Computed values

In3B2P2As3 (space group Imm2) | MACE-MPA-0 (machine-learned potential) | atomic volume 21 Å³ per atom
ordered K0.5Na0.5CdSb (space group No. 164), K-site Ba, sublattice concentration 1/4 | r2SCAN | ΔE_sub -0.9 eV
intermetallic Co4Pt5Cu (space group No. 123) | r2SCAN+rVV10 | total magnetic moment per atom 1.0 μB per atom
strontium zinc oxide (Sr2ZnO3) (space group No. 71) | MACE-MPA-0 (machine-learned potential) | atomic volume 15 Å³ per atom